- CaZn(CO3)2 [P-4n2, #118]: PBE0 cell volume per atom 12.2 Å^3/atom
- half-Heusler TiCoSb [F-43m]: PBEsol cell volume per atom 16.4 Å^3/atom
- Ge7Si8SeS32 [P2, #3]: r²SCANh cell volume per atom 23.4 Å^3/atom
- PbBe2(PO4)2 [P21/c, #14]: r²SCAN cell volume per atom 11.8 Å^3/atom